According to OFR2, Ir3RuHf2Y2 in I4mm has an electronic density of states near the Fermi level (within about 0.4 eV) of 0.469 states/eV per atom.